Calculated properties

formula, space group, system, functional, result
Al, Fm-3m, "(001) surface, 10.1 Å film", DFT-PBE, mean nearest-neighbour distance 2.855 Å; slab thickness between the outermost nuclei 8.205 Å; minimum interatomic distance 2.853 Å
tetra-auricupride (AuCu), -, "(110) surface, film 12.0 angstroms in thickness", DFT-PBEsol, mean nearest-neighbour distance 2.663 Å; slab thickness between the outermost nuclei 10.07 Å; minimum interatomic distance 2.638 Å
(100) Ge2 Pd1 Pt1 surface, Pmn21, film 3.7 angstroms in thickness, DFT-PBEsol, mean nearest-neighbour distance 2.513 Å; slab thickness between the outermost nuclei 2.774 Å; minimum interatomic distance 2.513 Å
(001) B20 PtAl surface, -, film 9.7 angstroms in thickness, DFT-PBEsol, mean nearest-neighbour distance 2.537 Å; slab thickness between the outermost nuclei 8.007 Å; minimum interatomic distance 2.494 Å
(001) Mg1 O3 Ti1 surface, C2/m, film 19.1 angstroms in thickness, DFT-r2SCAN, mean nearest-neighbour distance 1.902 Å; slab thickness between the outermost nuclei 16.93 Å; minimum interatomic distance 1.753 Å
PdNi, P-6m2, "(11-20) surface, 8.1 Å film", DFT-PBE, mean nearest-neighbour distance 2.474 Å; slab thickness between the outermost nuclei 6.933 Å; minimum interatomic distance 2.381 Å
(111) L12 Cu3Au surface, Pm-3m, film 11.0 angstroms in thickness, DFT-PBE, mean nearest-neighbour distance 2.639 Å; slab thickness between the outermost nuclei 8.842 Å; minimum interatomic distance 2.599 Å
(110) CaF2-type NiSi2 surface, -, film 3.8 angstroms in thickness, DFT-PBEsol, mean nearest-neighbour distance 2.291 Å; slab thickness between the outermost nuclei 2.029 Å; minimum interatomic distance 2.291 Å
(010) Al2 Co1 Cu1 surface, Pmc21, film 15.3 angstroms in thickness, DFT-PBE, mean nearest-neighbour distance 2.456 Å; slab thickness between the outermost nuclei 14.30 Å; minimum interatomic distance 2.411 Å
(010) Na2SO4-V surface, -, film 12.2 angstroms in thickness, DFT-PBEsol, mean nearest-neighbour distance 1.727 Å; slab thickness between the outermost nuclei 11.58 Å; minimum interatomic distance 1.477 Å
InSbSeTe2, R3m, "sheet, 1 layer", PBE+D3(BJ), mean nearest-neighbour distance 2.892 Å; geometric thickness (center to center of the outermost atoms) 7.039 Å; lattice constant a 4.138 Å
(010) Hg3 Se2 Te1 surface, Imm2, film 6.8 angstroms in thickness, DFT-PBE, mean nearest-neighbour distance 2.690 Å; slab thickness between the outermost nuclei 4.838 Å; minimum interatomic distance 2.651 Å
(001) Bi2 Se3 surface, Pnma, film 11.4 angstroms in thickness, DFT-PBEsol, mean nearest-neighbour distance 2.731 Å; slab thickness between the outermost nuclei 10.58 Å; minimum interatomic distance 2.682 Å
WPdSi, Pnma, "(010) surface, 5.5 Å film", DFT-PBE, mean nearest-neighbour distance 2.431 Å; slab thickness between the outermost nuclei 4.086 Å; minimum interatomic distance 2.364 Å
(100) O4 Ti1 W1 surface, Imm2, film 8.0 angstroms in thickness, DFT-PBE, mean nearest-neighbour distance 1.870 Å; slab thickness between the outermost nuclei 6.418 Å; minimum interatomic distance 1.835 Å
Ni4InSb, P-6m2, "(11-20) surface, 8.4 Å film", DFT (LDA), mean nearest-neighbour distance 2.467 Å; slab thickness between the outermost nuclei 6.963 Å; minimum interatomic distance 2.392 Å